a-HfO2 with an OH site density of 6.7 sites/nm², reaction O-[C3H9Si]* + HfCpCl3 → O-Hf(C5H5)Cl2* + [C3H9Si]Cl (HfCpCl3 = trichloro(cyclopentadienyl)hafnium) at a full inhibitor layer of (dimethylamino)trimethylsilane (bound by SiMe3(NMe2) + H* → SiC3H9* + C2H7N; 2.5 per nm²), supercell area of 1.19 nm²; r2SCAN+rVV10 (remark: one patch of a glass that a learned potential made); Bader charge of the reacting O atom at the transition state: -1.42 e; Bader charge of the reacting Si atom at the transition state: 2.91 e; Bader charge of the reacting Hf atom at the transition state: 2.41 e; Bader charge of the reacting Cl atom at the transition state: -0.72 e
clean (0001) facet of Ru, reaction Ru(EtCp)2 → C14H17Ru* + H* (by C-H scission; Ru(EtCp)2 = bis(ethylcyclopentadienyl)ruthenium) at a full inhibitor layer of (tert-butyl)(dimethylamino)dimethylsilane (bound by SiMe2(tBu)(NMe2) → SiC8H20N* + ½ H2; 1.9 per nm²), less one molecule per cell,, 1.57 nm² surface unit cell, gas-phase pressure of 10 Pa; transition-state theory on r2SCAN+rVV10 (remark: not checked against measurements; an unconfirmed saddle; the inhibitors move aside, over an unknown barrier; with estimated vibrations); Arrhenius activation energy at 250 °C, relative to the adsorbed state: 0.34 eV; base-10 logarithm of the Arrhenius A factor for reaction from the adsorbed precursor state in s⁻¹ at 250 °C: 13.1; decadic logarithm of the rate coefficient in s⁻¹ for reaction out of the adsorbed state at 250 °C: 9.8; decadic logarithm of the reverse reaction rate constant, k in s⁻¹, at 250 °C: 6.3; log10 of the probability of reaction per gas-surface collision at 250 °C: 0.0